Calculated properties

transition-state theory on r2SCAN+rVV10 gives the reaction [C2H3O2]* + Ru(EtCp)(dmpd) → dmpd* + [C2H3O2]Ru(EtCp)* (Ru(EtCp)(dmpd) = (2,4-dimethylpentadienyl)(ethylcyclopentadienyl)ruthenium) at a full inhibitor layer of acetic acid (bound by AcOH → C2H3O2* + ½ H2; 5.6 per nm²) on bare TiN(100) (1.78 nm² cell, gas at 10 Pa) (remark: not checked against measurements; from a constrained structure, not a true saddle; its electronic state is in doubt; with estimated vibrations) a Arrhenius activation energy of the reaction from the adsorbed state (250 °C) of 5.60 eV, a log10 of the prefactor of the reaction from the adsorbed state in s⁻¹ (250 °C) of 13.6 and a log10 of the rate constant of the reaction from the adsorbed state in s⁻¹ (250 °C) of -40.4.

r2SCAN+rVV10 gives a short-circuited Pt(001)/PbTiO3(001)/Pt(001) capacitor with a tetragonal P4mm film (21 cation planes thick, ending in TiO2, fcc Pt strained to fit the film, abrupt single-domain model) (remark: not checked against measurements) a lower principal strain of the electrode to fit the film (positive if tensile) of -1.4 % and a higher principal strain of the electrode to fit the film (positive if tensile) of -1.4 %.

DFT-HSE06 gives a Cu atom occupying a Zr lattice site (Cu_{Zr}) in monoclinic zirconium dioxide (charge 0, spin 1/2, about C1 symmetry, nucleus: Zr with 7 O at 2.08 to 2.18 Å, 2.08 Å from the atom with the most spin) (remark: hardly checked against measurements for such a metal; the isotropic part is numerically unsure by about 3 MHz; the isotropic part lacks core polarization) an isotropic ⁹¹Zr hyperfine coupling a of 13.8 MHz.

PBEsol on rescaled r2SCAN geometries predicts that one additional F atom incorporated in an amorphous TiN matrix (in one cell, at the highest saddle of the easiest endless path, with nearby atoms Ti 2.03, Ti 2.03, Ti 2.09, N 2.23 Å away, without zero-point energy) (remark: not checked against measurements; for H in metallic glasses such barriers are mostly above the measured ones; a learned potential made the glass) has an activation energy of permeation (per atom, from F2 gas) of -1.53 eV and an activation energy of diffusion of 2.24 eV.

RPBE//r2SCAN+rVV10 predicts that the etch step (*Si)2(*SiH)GeF + HF(g) → (*Si)(*SiH)GeF2 + *SiH (HF breaking the Ge-Si back bond; Ge in place of the reacting Si atom) on Si(100) 2×1 with both atoms of every dimer bearing one H (1.18 nm² supercell) (remark: r2SCAN+rVV10 missed its lab check on barriers) has an activation barrier (from the adsorbed state) of 1.81 eV, a transition-state energy (relative to the separated reactants) of 1.62 eV and a reverse barrier of 1.24 eV.

r2SCAN with semicore states predicts that an In atom (bonded to 6 O at 2.13 to 2.24 Å) in a-InGaZnO4 (cooling rate 270 K/ps) (defect-free quenched configuration #4) (remark: such values missed their lab check, which had only other elements; a learned potential made the glass) has a quadrupole coupling C_Q of ¹¹⁵In of -157 MHz.

HSE06 ΔSCF on HSE06+D3(BJ) geometries gives a Hf atom (bonded to 8 O at 1.93 to 2.74 Å; 1.9 Å from the defect's centre; 2.9 Å into the amorphous HfO2 from the interface) at an O dangling bond (backed by two Hf) (charge -1; 1.5 Å into the amorphous HfO2 from the interface) in a stack of single-layer WSe2 with an amorphous HfO2 overlayer (remark: atoms' shifts narrowly missed their lab check; one small model of the interface; the frozen core made Hf's shifts 21% too large in test molecules) a core-level Hf 4f binding-energy shift (relative to the same atom without the defect) of -0.59 eV.

DFT-PBEsol predicts that random substitution of aluminum by copper in CuAl2 (copper dialuminide) (space group I4/mcm) (Al-site fraction 9%, overall site fraction 6.2/100) has a shortest distance from Cu to the nearest Cu of 2.32 Å, a shortest distance from Cu to the nearest Al of 2.44 Å and a shortest distance from Al to the nearest Al of 2.66 Å.